Calculated properties

- wurtzite cadmium selenide, Ni interstitial (Niᵢ), growth conditions chosen to minimise the dopant's formation energy, Ni chemical potential 0 eV referenced to the element: r2SCAN+rVV10 with HSE06 band edges (remark: a lower state may be missing; not checked against measurements) formation energy E_f of the defect with charge +2 for a Fermi level at the top of the valence band 0.25 eV, formation energy E_f of the defect with charge +1 for a Fermi level at the top of the valence band 0.44 eV, formation energy E_f of the defect with charge 0 for a Fermi level at the top of the valence band 1.98 eV, midgap formation energy 1.24 eV
- molybdenite (molybdenum disulfide) [P6₃/mmc, No. 194], Mo-site Ag (Ag_Mo), best-case growth conditions for incorporation, μ_Ag = -0.12 eV and μ_Mo = -2.82 eV with the elemental standard states as zero: r2SCAN+rVV10 with HSE06 band edges (remark: not checked against measurements) formation energy E_f of the defect with charge +1 for a Fermi level at the top of the valence band 4.19 eV, formation energy E_f of the defect with charge 0 for a Fermi level at the top of the valence band 4.23 eV, formation energy E_f of the defect with charge -1 for a Fermi level at the top of the valence band 4.86 eV, formation energy E_f of the defect with charge -2 for a Fermi level at the top of the valence band 5.99 eV, formation energy E_f of the defect with charge -3 for a Fermi level at the top of the valence band 7.65 eV, midgap formation energy 4.12 eV